compound  system  functional  remark  mean bulk-based ionization potential (IP) of the top and bottom surfaces [eV]
vacuum-separated HfO₂ (1̄11) slab containing 2 cation layers and constructed from the monoclinic structure (space group P21/c)  with 4 × (O replaced by 2 F) on each face per 44 Å² cell  HSE06 on r²SCAN+rVV10 geometries  this method missed its lab check; it may have no barrier to the lower form; only metastable; the k-mesh can miss a band edge  10.99
a free-standing (101) film of 8 cation layers cut from tetragonal (P42/nmc) Hf0.5Zr0.5O2  indexed on a 3.6 × 3.6 × 5.2 Å cell, Hf and Zr in alternate planes, bare  one-shot HSE06 on r²SCAN+rVV10 orbitals and geometries  this method missed its lab check; the k-mesh can miss a band edge  8.32
free-standing (010) slab of polar orthorhombic (Pca21) ZrO₂ with 6 cation layers  polar axis c, with 1 HCl taken up on each face per 27 Å² cell  HSE06 on r²SCAN+rVV10 geometries  this method missed its lab check; sensitive to the arrangement of H; the k-mesh can miss a band edge  9.05